crystal  symmetry  case  method  remark  result
GaIn₂P₂Sb  P3m1, trigonal  (11-20) slab, 6.4 Å film  PBEsol  -  E_vac − E_VBM 4.97 eV
inverse Heusler Fe₂NiSi  -  (110) slab, 5.9 Å film  PBE  -  calculated E_gap 0.00 eV
Ge₆Si₅Sn  Cm, monoclinic  -  PET-OMat-S (machine-learned potential)  -  Debye characteristic temperature from elastic data 387.3 K
alpha-zirconium monosilicide  -  (100) slab, 3.5 Å film  PBEsol  -  average nearest-neighbour interatomic distance 2.547 angstrom; extent of the slab's atomic coordinates along the surface normal 1.995 angstrom; minimum nearest-neighbour distance 2.456 angstrom
CaO₃Ta  Pm-3m, cubic  -  MACE-MPA-0 (machine-learned potential)  -  mean atomic volume 13.0 Å³/atom
Ge₂N₄Si  P2₁/m, monoclinic  neutral Si vacancy, 28-atom cell  PBEsol  doubtful  largest on-site spin moment 0.344 Bohr magnetons
Al₃N₄Sc  Pm-3m, cubic  -  PBE  -  bulk modulus B_0 228 GPa
carborundum (SiC)  I-4m2, tetragonal  neutral antisite C on the Si sublattice, under +1% of biaxial strain in the (001) plane, 32-atom cell, Si-rich  PBEsol  -  formation energy E_f 4.12 eV
Al₂H₃O₉P₃  P6₃/m, hexagonal  -  HSE06@PBE  -  calculated widest DOS gap near the Fermi level E_F 8.171 eV; calculated energy gap between occupied and unoccupied states 8.171 eV
InGaAs2  Cm  (010) surface, 6.2 Å film  PBEsol  -  average nearest-neighbour interatomic distance 2.506 angstrom; extent of the slab's atomic coordinates along the surface normal 4.766 angstrom; minimum nearest-neighbour distance 2.440 angstrom
Fe₂Ni₃Pt₃  P-4m2, tetragonal  neutral Ni vacancy (next to 4 Fe, 4 Ni and 4 Pt), 32-atom cell, from the pure elements  SevenNet-l3i5 (machine-learned potential)  -  formation energy E_f 1.48 eV
AsGaInSb  R3m, rhombohedral  (11-20) slab, 4.3 Å film  LDA  -  calculated E_gap 1.29 eV